Computed values

In2PN (space group P3m1) was studied in PET-MAD-S 1.6 (machine-learned potential), where its average volume per atom equals 20.2 Å3/atom. Within LDA, TaV2W2Mo intermetallic (space group Amm2) (in the unit cell of TaNb2W2Mo) is found to have a N(E) within ~0.2 eV of EF of 1.032 states/eV per atom. Within PET-OMat-S (machine-learned potential), ZrAuAl (space group F-43m) is found to have a polycrystalline longitudinal sound velocity of 4.627 km s⁻¹, a transverse sound velocity vt of the polycrystalline aggregate of 2.397 km s⁻¹ and an elastic-constant Debye temperature TD of 289.1 K. Within MACE-MPA-0 (machine-learned potential), MgNiO2 (magnesium nickel oxide) (space group I4_1/amd) (remark: not the ground state) is found to have an elastic modulus C44 of 106.9 GPa, a Poisson's ratio (Voigt–Reuss–Hill average) of 0.245, a polycrystalline longitudinal sound velocity of 7.576 km s⁻¹, a transverse sound velocity vt of the polycrystalline aggregate of 4.404 km s⁻¹ and an elastic-constant Debye temperature TD of 684.0 K. Within r2SCAN+D4, KNaH4N2 (space group Pm) is found to have an average ε∞ of 2.564 and a long-wavelength index of refraction (isotropic average) of 1.601. Within GW (G0W0@r2SCAN), Ba2CaSeO6 (space group Fm-3m) is found to have a theoretical direct band gap of 4.803 eV. Within HSE06, NbNi5 intermetallic (space group F-43m) (external pressure of 6 GPa) is found to have a N(E) within ~0.2 eV of EF of 0.428 states/eV per atom. Within LDA, Cd3HgO4 (cadmium mercury oxide) (space group Pm-3m) is found to have a N(E) within ~0.2 eV of EF of 0.110 states/eV per atom.